{"compound": "HgCd2Te3", "space_group": "No. 31", "system": "(100) slab, 6.9 Å thin film", "method": "SevenNet-l3i5 (machine-learned potential)", "surface energy γ [J/m²]": 0.16}
{"compound": "Y4LaP5", "space_group": "No. 71", "system": "(100) slab, 8.0 Å thin film", "method": "optB88-vdW", "remark": "doubtful: it includes the strain energy of another functional's geometry", "surface energy γ [J/m²]": 1.60}
{"compound": "MoW8Nb2", "space_group": "No. 12", "system": "(001) slab, 20.5 Å thin film", "method": "DFT-HSE06", "remark": "doubtful: it includes the strain energy of another functional's geometry", "surface energy γ [J/m²]": 3.95}
{"compound": "Cu5AgNi", "space_group": "No. 107", "system": "(100) slab, 6.6 Å thin film", "method": "EAM (force field)", "surface energy γ [J/m²]": 1.58}
{"compound": "Bi3ScS6", "space_group": "No. 11", "system": "(010) slab, 7.7 Å thin film", "method": "DFT-r2SCAN", "remark": "doubtful: it includes the strain energy of another functional's geometry", "surface energy γ [J/m²]": 0.31}
{"compound": "Y2Sb", "space_group": "P4/nmm", "system": "(100) surface, 11.0 Å film", "method": "GAM", "remark": "doubtful: it includes the strain energy of another functional's geometry", "surface energy γ [J/m²]": 1.03}
{"compound": "MgCaSb", "space_group": "No. 139", "system": "(100) slab, 6.6 Å thin film", "method": "DFT-PBEsol", "surface energy γ [J/m²]": 0.89}
{"compound": "stannite copper iron tin sulphide", "system": "(100) slab, 8.1 Å thin film", "method": "DFT-HSE06", "remark": "not the ground state; doubtful: it includes the strain energy of another functional's geometry", "surface energy γ [J/m²]": 0.92}